Computed values

With r²SCAN+rVV10//rev-vdW-DF2, we obtain for Ru(acac)2 adsorbed on Ru(0001) (acac: acetylacetonate) (remark: the same calculation in rev-vdW-DF2 missed its lab check) a formation energy relative to Ru(s), CH4(g), H2O(g) and H2(g) of 9.16 eV.

With RPBE//rev-vdW-DF2, we obtain for Mo(CO)2 on Mo(321) (remark: the same calculation in rev-vdW-DF2 missed its lab check) a formation energy relative to Mo(s), CH4(g), H2O(g) and H2(g) of 2.34 eV.

Calculations on substitutional N at the O site in low-density amorphous InGaZnO4 (ρ = 4.75 g/cm³) (for EF at the conduction band minimum and ½N2 and ½O2 reservoirs, at the oxygen site formerly bound to gallium at 1.86 and 1.89 Å and indium at 2.23 Å) with DD-PBE0 (remark: a learned potential made the glass; not checked against measurements, and a related check on crystals missed; one site in one model; includes a lasting rearrangement of the glass) yield an energy of formation for charge state +1 of 6.12 eV.

With r²SCAN+rVV10//rev-vdW-DF2, we obtain for CCH2CH2C adsorbed on Ir(111) precovered with 5.8 O per nm² (1.03 nm² cell) (remark: the same calculation in rev-vdW-DF2 missed its lab check on clean surfaces) an E_f (vs. CH4(g), H2(g)) of 3.73 eV and a ΔE_ads relative to the clean surface (positive = weaker adsorption) of 0.81 eV.

With r²SCAN+rVV10//rev-vdW-DF2, we obtain for CHCHC adsorbed on the Rh(111) surface precovered with 4.0 × 10^14 I atoms/cm² (lateral cell area: 1.01 nm²) (remark: the same calculation in rev-vdW-DF2 missed its lab check on clean surfaces; the slab's lower magnetic state isn't used) an E_f (vs. CH4(g), H2(g)) of 3.97 eV and a ΔE_ads relative to the clean surface (positive = weaker adsorption) of 0.65 eV.